DFT results

1. unsupported (001) nanosheet comprising 6 cationic layers of orthorhombic Pca21-Hf₀.₅Zr₀.₅O₂, after uptake of 2 HCl on each of the two surfaces of a 26 Å² cell, polar axis [001], Hf and Zr occupying alternate planes, face polarity assigned from the original cut: r2SCAN+rVV10 (remark: not checked against measurements; the film left that phase as it relaxed, and what it became depends on the search) mean bond length of Cl bound to 1 cation (at the polarization's positive face) 2.40 Å, mean Bader charge of Cl bound to 1 cation (at the polarization's positive face) -0.63 e, average bond length of 4-fold coordinated O at the positive polar surface 2.17 Å, mean Bader charge of 4-coordinate oxygen at the positively polarised face -1.34 e, ⟨d(M–OH)⟩ for μ_2-OH on the P+ face 2.17 Å, average Bader charge of OH coordinated to 2 cations on the positively polarized surface -0.67 e
2. wurtzite AlN:Sc with 50% cation substitution and Sc columns running along the c axis, Al₂₄Sc₂₄N₄₈ cell relaxed to zero stress, spatially uniform P reversal passing through the layered hexagonal configuration: HSE06 on r2SCAN+rVV10 geometries calculated bandgap energy (at the transition state) 2.1 eV